Within SevenNet-l3i5+D3(BJ) (machine-learned potential), Al1 Ga3 N3 P1 (R3m) is found to have a bulk modulus B0 of 136 GPa. Within DFT (r2SCAN), Ca2 Ga1 Pd3 (R-3m) is found to have a bulk modulus B0 of 95 GPa. Ge2 Ta2 W1 (P4/mbm) was studied in DFT (r2SCAN), where its bulk modulus B0 equals 217 GPa. rhombohedral polonium was studied in DFT-PBEsol, where its bulk modulus B0 equals 49 GPa. Within PET-OMat-S (machine-learned potential), Ag1 La1 Pd4 (F-43m) is found to have a bulk modulus B0 of 110 GPa. Within SevenNet-0 (machine-learned potential), Ir5Al7 (P3m1) is found to have a bulk modulus B0 of 228 GPa. In3Cu2Co2Sb3 (P3m1) was studied in DFT (r2SCAN), where its bulk modulus B0 equals 89 GPa. K2ScTlBr6 (R3) was studied in PET-MAD-S 1.6+D3(BJ) (machine-learned potential), where its bulk modulus B0 equals 15 GPa. Within DFT-PBEsol, TiCo4Ge3 (I4/mmm) is found to have a bulk modulus B0 of 183 GPa. Within PET-OMat-S (machine-learned potential), Ag3 Nb1 S2 Se2 (Cmm2) is found to have a bulk modulus B0 of 23 GPa. Within PET-MAD-S 1.6 (machine-learned potential), Ag1 Cu2 Fr1 S2 (C2/c) (P-1 atomic arrangement) (remark: doubtful: it relaxed to a cell whose proportions differ from the given one's by over 8%) is found to have a bulk modulus B0 of 13 GPa. Ga5PSb4 (I-4) (at 3 GPa) was studied in DFT (r2SCAN), where its bulk modulus B0 equals 72 GPa.